Computed values

formula; space group; theory; remark; result
B2 LiMg; -; LDA (VWN); doubtful: it includes the strain energy of another functional's geometry; energy of mixing from Li and Mg in the Im-3m structure -90.86 meV/atom
Li-Mg compound Li7Mg; Im-3m; PET-MAD-S 1.6 (machine-learned potential); -; "energy of mixing from Li and Mg in the Im-3m structure -10.99 meV/atom; Poisson's ratio (Hill average) 0.328"